{"compound": "non-polar orthorhombic HfO2 (space group Pbcn)", "system": "clamped to the polar phase's (111) plane at +3% biaxial strain, in its own lowest orientation", "method": "HSE06 on r2SCAN+rVV10 geometries", "remark": "not checked against measurements", "highest occupied electronic level measured from that of the polar Pca2_1 film, with energies lined up at the anions [eV]": -0.33, "conduction-band-minimum shift from the polar Pca21 film's value, anion-aligned [eV]": 0.06}
{"compound": "aluminium nitride", "system": "point defect B_Al, charge 0, atom: N with 4 Al at 1.87 to 1.88 Å, 3.1 Å from the defect", "method": "PBEsol ΔSCF on r2SCAN geometries", "remark": "such values missed their lab check", "change in nitrogen 1s binding energy from its perfect-crystal value [eV]": -0.13}
{"compound": "germanium–hydrogen bond cleavage by HF in aqueous media for germanium modeled as a GeH(GeH3)(OH)–H cluster", "system": "3 further explicit waters, etchant at 1 mol/L, direct path with no adduct", "method": "PBE0-D3(BJ)/SMD//B3LYP-D4", "remark": "this method missed its lab check", "ΔG(separated reactants → reactant complex) at 25 °C [kJ mol⁻¹]": 14.4, "free energy change at 25 °C from the separate reactants to the transition state for Ge-F bond making, Ge-H bond breaking and 4 H transfers [kJ mol⁻¹]": 116.6, "Gibbs free energy of the product complex relative to the separated reactants at 25 °C [kJ mol⁻¹]": -4.3}
{"compound": "amorphous Ta2O5 with 4.7 OH per nm²", "system": "reaction O-[C5H13O2Si]* + HfCl4 → O-HfCl3* + [C5H13O2Si]Cl at a full inhibitor layer of trimethoxy(propyl)silane (bound by Si(nPr)(OMe)3 + H* → SiC5H13O2* + CH4O; 1.6 per nm²), less one molecule per cell,, 1.27 nm² cell, gas at 10 Pa", "method": "transition-state theory on ωB97M-V//r2SCAN+rVV10", "remark": "not checked against measurements; one patch of a glass that a learned potential made; the slab has a lower form; with estimated vibrations", "log10 of the first-order rate constant for reaction of the adsorbed species, in s⁻¹, at 250 °C": -9.7}
{"compound": "amorphous InGaZnO4 cooled from the melt at 3 K/ps", "system": "O atom (bonded to 2 In, 1 Ga and 1 Zn; 2.97 Å from the defect) at an O vacancy holding one H (charge -1; as H on metal; the missing O was bonded to 2 In and 1 Ga; nearest metals Ga at 1.7 Å, In at 1.8 Å, In at 2.2 Å, Ga at 3.3 Å and Zn at 3.5 Å)", "method": "r²SCAN", "remark": "not checked against measurements; a learned potential made the glass; it may ionize in a larger cell; metals trap two of the electrons, and in HSE06 such forms are almost never as stable as charge +1; without the cell's charged background, about 0.2 eV higher per unit of positive charge; with the core hole its sign may differ", "initial-state O 1s core-level binding energy shift relative to the O average in the defect-free film [eV]": -0.10, "O 1s binding energy shift in the initial-state approximation, relative to the same atom without the defect [eV]": -0.17}
{"compound": "clean (110) surface of molybdenum", "system": "surface Mo atom (bonded to 10 Mo, and to As of the adsorbate; level with the adsorbate-free surface's top heavy atom; one of 2 alike) beside reacted AsH3 (split into As (on Mo) and 3 × H (on Mo)), coverage 0.89 per nm²", "method": "RPBE ΔSCF on r2SCAN+rVV10 geometries", "remark": "its lab check passed, but had no case like this; other products may be lower", "binding energy Eb of the molybdenum 3d5/2 level with respect to the Fermi energy after calibration to one experimental line [eV]": 227.72, "ΔBE(Mo 3d5/2) vs. the substrate peak [eV]": -0.17}
{"compound": "hexagonal carborundum", "space_group": "P6_3mc, #186", "system": "4H polytype, in biaxial tension in (10-10), equal strains in the plane, free along its normal", "method": "r²SCAN", "Si-C bond length (most elongated bond) under a biaxial strain of 0% [angstrom]": 1.894, "Si-C bond length (most elongated bond) under a biaxial strain of 0.8% [angstrom]": 1.907, "Si-C bond length (most elongated bond) under a biaxial strain of 2% [angstrom]": 1.928, "Si-C bond length (most elongated bond) under a biaxial strain of 4% [angstrom]": 1.964, "Si-C bond length (most elongated bond) under a biaxial strain of 6% [angstrom]": 2.004, "Si-C bond length (most elongated bond) under a biaxial strain of 8% [angstrom]": 2.046}
{"compound": "gaseous MoH5", "system": "name: molybdenum pentahydride", "method": "B2GP-PLYP-D3(BJ)//ωB97X-D3(BJ)", "remark": "not checked against measurements", "IP_vert [eV]": 9.00, "ionization energy (adiabatic, cation rearranged) [eV]": 7.42, "electron affinity at the fixed neutral geometry [eV]": 0.81, "adiabatic electron affinity (EA_a) [eV]": 1.46, "vertical detachment energy (VDE) of the anion [eV]": 2.52}
{"compound": "pristine TiN(100)", "system": "reaction RuCp2 → C10H9Ru* + H* (by C-H scission, with the H going to the surface's N; RuCp2 = bis(cyclopentadienyl)ruthenium) at a full inhibitor layer of butanethiol (bound by BuSH → C4H9S* + ½ H2; 5.6 per nm²), 1.78 nm² cell", "method": "rev-vdW-DF2//r2SCAN+rVV10", "remark": "not checked against measurements; from a constrained structure, not a true saddle; the inhibitors move aside, over an unknown barrier; the reference layer relaxed to a lower form", "ETS relative to the separated reactants [eV]": 6.41, "Ea from the adsorbed state [eV]": 6.80, "transition-state energy difference between the inhibited and uninhibited surfaces (inhibited − uninhibited, each at its best site) [eV]": 5.99}
{"compound": "aqueous cleavage of the Si-Si bond of SiH2(OH)-SiH2CH3 (a cluster model of carbon-doped silicon) by F⁻", "system": "3 further explicit waters, etchant at 1 mol/L, associative path", "method": "PBE0-D3(BJ)/SMD//B3LYP-D4", "remark": "this method missed its lab check", "Gibbs energy of activation at 25 °C taken as the largest increase from the reactants or any preceding minimum [kJ mol⁻¹]": 86.4, "log10 of the Eyring rate constant per bond (s⁻¹) at 25 °C and 1 M etchant": -2.4}
{"compound": "gas-phase EI fragmentation pathway SnH3F + e⁻ → SnH3 + F⁺ + 2e⁻", "method": "PBE0-D3(BJ)//ωB97X-D3(BJ)", "remark": "not checked against measurements", "thermochemical threshold at 0 K [eV]": 22.30}
{"compound": "LaSn2", "space_group": "Cmmm", "system": "r2SCAN structure, axes a < c < b", "method": "HSE06 + Boltzmann transport with a constant mean free path", "remark": "not checked against measurements", "three-axis average of the transverse orbital MR at a field-mean free path product of 100 T nm [%]": 2.6, "three-axis average of the transverse orbital MR at a field-mean free path product of 1000 T nm [%]": 50, "longitudinal orbital magnetoresistance Δρ/ρ at Bℓ = 100 T nm, averaged over three axes [%]": 1.1, "longitudinal orbital magnetoresistance Δρ/ρ at Bℓ = 1000 T nm, averaged over three axes [%]": 15}